Calculated properties

Q: What does DFT-PBEsol give for phosphorus diffusing along a symmetric Σ3 (111)[1-10] tilt grain boundary in BCC molybdenum (remark: the same calculation in r2SCAN missed its lab check)?
A: The E_segr vs the solute in its ground-state site in bulk Mo (<0 = bound) is -1.58 eV.